HSE06 run on lithium hydrosulfide (LiHS) [Ama2, no. 40] (remark: without LO-TO splitting) finished: maximum zone-center phonon frequency (no LO-TO splitting) = 2682 cm⁻¹
PET-OMAD-S (machine-learned potential) run on ScRhCu4 [F-43m] (remark: without LO-TO splitting) finished: maximum zone-center phonon frequency (no LO-TO splitting) = 361 cm⁻¹